{"compound": "the gas-phase reaction Ta(OMe)5 + HF → TaF(OMe)4 + MeOH", "method": "PBE0-D3(BJ)", "remark": "not checked against measurements", "ΔH_rxn at 298 K [kJ mol⁻¹]": -43.3, "reaction entropy at 298 K and 1 bar [J/(mol K)]": 24}
{"compound": "gas-phase reaction Cu(hfac)2 → Cu(CF3C(O)CHCO)(hfac) + CF3", "system": "hfac: hexafluoroacetylacetonate", "method": "ωB97M-V//PBE0-D3(BJ)", "remark": "not checked against measurements", "Δ_rH(298 K) [kJ mol⁻¹]": 305.7}